First-principles data

Formula  Space group  Case  Method  Result
orthorhombic AuLaBaTe2S  Cmcm, No. 63  197Au Mössbauer spectroscopy  r²SCAN+rVV10  nuclear quadrupole splitting of Au -0.75 mm/s; principal component of the electric field gradient at the gold site -7.02 ×10²¹ V/m²; gold electric field gradient (EFG) asymmetry parameter 0.13
tetragonal PdCuAu intermetallic  I4mm, No. 107  197Au Mössbauer spectroscopy  r²SCAN  nuclear quadrupole splitting of Au -0.07 mm/s; principal component of the electric field gradient at the gold site -0.70 ×10²¹ V/m²; gold electric field gradient (EFG) asymmetry parameter 0.00
tetragonal EuIrGe3 (europium iridium germanide)  I4mm, No. 107  193Ir Mössbauer spectroscopy  r²SCAN  nuclear quadrupole splitting of Ir -0.68 mm/s; principal component of the electric field gradient at the iridium site -4.43 ×10²¹ V/m²; iridium electric field gradient (EFG) asymmetry parameter 0.03
monoclinic Y5Ir2 intermetallic  C2/c, No. 15  193Ir Mössbauer spectroscopy  r²SCAN  nuclear quadrupole splitting of Ir 3.57 mm/s; principal component of the electric field gradient at the iridium site 22.6 ×10²¹ V/m²; iridium electric field gradient (EFG) asymmetry parameter 0.39
Mg2NiAuN  P4/mmm  197Au Mössbauer spectrum  r²SCAN  nuclear quadrupole splitting of Au -0.87 mm/s; principal component of the electric field gradient at the gold site -8.24 ×10²¹ V/m²; gold electric field gradient (EFG) asymmetry parameter 0.03
rhombohedral AuIrTe2 (gold iridium telluride)  R-3m, No. 166  197Au Mössbauer spectroscopy  r²SCAN+rVV10  nuclear quadrupole splitting of Au -4.72 mm/s; principal component of the electric field gradient at the gold site -44.5 ×10²¹ V/m²; gold electric field gradient (EFG) asymmetry parameter 0.00
Y2Cu3AuAl4  P-4m2  197Au Mössbauer spectrum  r²SCAN  nuclear quadrupole splitting of Au -1.23 mm/s; principal component of the electric field gradient at the gold site -11.6 ×10²¹ V/m²; gold electric field gradient (EFG) asymmetry parameter 0.00
cubic Zr3Au2Al intermetallic  Fd-3m, No. 227  197Au Mössbauer spectroscopy  r²SCAN  nuclear quadrupole splitting of Au 1.41 mm/s; principal component of the electric field gradient at the gold site 13.3 ×10²¹ V/m²; gold electric field gradient (EFG) asymmetry parameter 0.00
tetragonal Nb2Ir2InSb (niobium iridium indium antimonide)  I-42d, No. 122  193Ir Mössbauer spectroscopy  r²SCAN  nuclear quadrupole splitting of Ir 1.11 mm/s; principal component of the electric field gradient at the iridium site 6.49 ×10²¹ V/m²; iridium electric field gradient (EFG) asymmetry parameter 0.84
Sr2PdAuGa4  Amm2  197Au Mössbauer spectrum  r²SCAN  nuclear quadrupole splitting of Au 1.65 mm/s; principal component of the electric field gradient at the gold site 13.5 ×10²¹ V/m²; gold electric field gradient (EFG) asymmetry parameter 0.98
triclinic Mn4Pd7Au intermetallic  P-1, No. 2  197Au Mössbauer spectroscopy  r²SCAN  nuclear quadrupole splitting of Au 1.13 mm/s; principal component of the electric field gradient at the gold site 10.1 ×10²¹ V/m²; gold electric field gradient (EFG) asymmetry parameter 0.58
trigonal AgAuTa2S4 (silver gold tantalum sulfide)  P-3m1, No. 164  197Au Mössbauer spectroscopy  r²SCAN  nuclear quadrupole splitting of Au -4.13 mm/s; principal component of the electric field gradient at the gold site -38.9 ×10²¹ V/m²; gold electric field gradient (EFG) asymmetry parameter 0.00
tetragonal Hf2TaAu intermetallic  P4/mmm, No. 123  197Au Mössbauer spectroscopy  r²SCAN  nuclear quadrupole splitting of Au -2.59 mm/s; principal component of the electric field gradient at the gold site -24.5 ×10²¹ V/m²; gold electric field gradient (EFG) asymmetry parameter 0.00
tetragonal RhIrPt2 intermetallic  P4/nmm, No. 129  193Ir Mössbauer spectroscopy  r²SCAN  nuclear quadrupole splitting of Ir -0.07 mm/s
tetragonal Ir2ZrHfLi2Ge2  P-4m2, No. 115  193Ir Mössbauer spectroscopy  r²SCAN  nuclear quadrupole splitting of Ir -0.03 mm/s; principal component of the electric field gradient at the iridium site -0.163 ×10²¹ V/m²; iridium electric field gradient (EFG) asymmetry parameter 0.68
CaIr2Al10  Cmcm  193Ir Mössbauer spectrum  r²SCAN  nuclear quadrupole splitting of Ir 0.83 mm/s; principal component of the electric field gradient at the iridium site 5.27 ×10²¹ V/m²; iridium electric field gradient (EFG) asymmetry parameter 0.33
monoclinic CaYAuTe3 (calcium yttrium gold telluride)  P21/m, No. 11  197Au Mössbauer spectroscopy  r²SCAN+rVV10  nuclear quadrupole splitting of Au 1.23 mm/s; principal component of the electric field gradient at the gold site 11.1 ×10²¹ V/m²; gold electric field gradient (EFG) asymmetry parameter 0.54
monoclinic Ta5Nb5Ir2 intermetallic  C2/m, No. 12  193Ir Mössbauer spectroscopy  r²SCAN  nuclear quadrupole splitting of Ir -1.98 mm/s; principal component of the electric field gradient at the iridium site -12.7 ×10²¹ V/m²; iridium electric field gradient (EFG) asymmetry parameter 0.22
tetragonal Pd6AgAu intermetallic  P4/mmm, No. 123  197Au Mössbauer spectroscopy  r²SCAN  nuclear quadrupole splitting of Au -0.01 mm/s
orthorhombic V2Ru5Ir intermetallic  Amm2, No. 38  193Ir Mössbauer spectroscopy  r²SCAN  nuclear quadrupole splitting of Ir -0.20 mm/s; principal component of the electric field gradient at the iridium site -1.27 ×10²¹ V/m²; iridium electric field gradient (EFG) asymmetry parameter 0.24
monoclinic Sr2PtIrO6 (strontium platinum iridium oxide)  C2/m, No. 12  193Ir Mössbauer spectroscopy  r²SCAN  nuclear quadrupole splitting of Ir -3.25 mm/s; principal component of the electric field gradient at the iridium site -21.1 ×10²¹ V/m²; iridium electric field gradient (EFG) asymmetry parameter 0.03
orthorhombic AuLa4O4I3  Amm2, No. 38  197Au Mössbauer spectroscopy  r²SCAN+rVV10  nuclear quadrupole splitting of Au -0.71 mm/s; principal component of the electric field gradient at the gold site -6.61 ×10²¹ V/m²; gold electric field gradient (EFG) asymmetry parameter 0.26
AuScO2  P63/mmc  197Au Mössbauer spectrum  r²SCAN  nuclear quadrupole splitting of Au -2.97 mm/s; principal component of the electric field gradient at the gold site -28.0 ×10²¹ V/m²; gold electric field gradient (EFG) asymmetry parameter 0.00
monoclinic La8RuRhIr2 intermetallic  P2/m, No. 10  193Ir Mössbauer spectroscopy  r²SCAN  nuclear quadrupole splitting of Ir 2.04 mm/s; principal component of the electric field gradient at the iridium site 12.2 ×10²¹ V/m²; iridium electric field gradient (EFG) asymmetry parameter 0.72
Sr2Au2Ga  C2/c  197Au Mössbauer spectrum  r²SCAN  nuclear quadrupole splitting of Au 3.35 mm/s; principal component of the electric field gradient at the gold site 31.3 ×10²¹ V/m²; gold electric field gradient (EFG) asymmetry parameter 0.23
Sr5Pt2Au2  Cmce  197Au Mössbauer spectrum  r²SCAN  nuclear quadrupole splitting of Au -0.22 mm/s; principal component of the electric field gradient at the gold site -2.08 ×10²¹ V/m²; gold electric field gradient (EFG) asymmetry parameter 0.07
hexagonal Cu3Au intermetallic  P63/mmc, No. 194  197Au Mössbauer spectroscopy  r²SCAN  nuclear quadrupole splitting of Au 0.40 mm/s; principal component of the electric field gradient at the gold site 3.79 ×10²¹ V/m²; gold electric field gradient (EFG) asymmetry parameter 0.00
NiIrPt6  I4/mmm  193Ir Mössbauer spectrum  r²SCAN  nuclear quadrupole splitting of Ir -0.83 mm/s; principal component of the electric field gradient at the iridium site -5.41 ×10²¹ V/m²; iridium electric field gradient (EFG) asymmetry parameter 0.00
trigonal CsFeIrO6 (cesium iron iridium oxide)  P312, No. 149  193Ir Mössbauer spectroscopy  r²SCAN  nuclear quadrupole splitting of Ir -7.02 mm/s; principal component of the electric field gradient at the iridium site -45.5 ×10²¹ V/m²; iridium electric field gradient (EFG) asymmetry parameter 0.00
trigonal CoAlIrO6 (cobalt aluminum iridium oxide)  P-31c, No. 163  193Ir Mössbauer spectroscopy  r²SCAN  nuclear quadrupole splitting of Ir 1.31 mm/s; principal component of the electric field gradient at the iridium site 8.07 ×10²¹ V/m²; iridium electric field gradient (EFG) asymmetry parameter 0.57
tetragonal Fe5IrSi2 (iron iridium silicide)  P-4m2, No. 115  193Ir Mössbauer spectroscopy  r²SCAN  nuclear quadrupole splitting of Ir -0.10 mm/s; principal component of the electric field gradient at the iridium site -0.63 ×10²¹ V/m²; iridium electric field gradient (EFG) asymmetry parameter 0.00
tetragonal La2Cu3AuGe4 (lanthanum copper gold germanide)  P-4m2, No. 115  197Au Mössbauer spectroscopy  r²SCAN  nuclear quadrupole splitting of Au -0.64 mm/s; principal component of the electric field gradient at the gold site -6.04 ×10²¹ V/m²; gold electric field gradient (EFG) asymmetry parameter 0.00